DFT results

- tetragonal RhBaGe3 [#107], (100) surface: r2SCAN meta-GGA surface energy 0.82 J/m²
- orthorhombic LiMoO6P [#70]: r2SCAN meta-GGA formation energy -2.23 eV per atom
- orthorhombic KVO3 (potassium vanadium trioxide) [#57]: r2SCAN meta-GGA density 2.93 g/cm³, energy above competing phases -19 meV/atom, cohesive energy 5.34 eV/atom; vs expt.: density 2.848 g/cm³ (orthorhombic, calculated from measured cell, X-ray density)
- Sr2CeNiO6 [P21/c]: r2SCAN+U density 5.97 g/cm³, energy above competing phases 54 meV/atom